Calculated properties

DFT-r2SCAN run on MnNbO₆Sr₂ (space group Fm3̄m) finished: net magnetization = 0.4 μ_B/atom
DFT-r2SCAN run on Al₃BaCu₆Eu₂ (space group C2/m), +1.2% biaxial strain in the (010) plane finished: net magnetization = 1.2 μ_B/atom